[r2SCAN] Ca7Mg (Fm-3m): atomic volume = 40 Å³/atom
[r2SCAN+U] Cl6 K1 Pu1 Sn1 (P4_2nm, #102): atomic volume = 33 Å³/atom
[r2SCAN] Na2Ca3PaS6 (C2/m): atomic volume = 23 Å³/atom
[r2SCAN] La1 Pd4 Sn3 Sr2 (P-4m2, #115): atomic volume = 25 Å³/atom
[r2SCAN+rVV10] Cs1 Cu1 F1 I1 (P3m1, #156): atomic volume = 28 Å³/atom
[r2SCAN] Pd4 Sb1 Sn1 (Pnma, #62): atomic volume = 17 Å³/atom
[r2SCAN] Be1 F6 Gd1 Rb1 (P2_1/m, #11): atomic volume = 14 Å³/atom
[r2SCAN+rVV10] BaSnSe2F (P4/nmm): atomic volume = 25 Å³/atom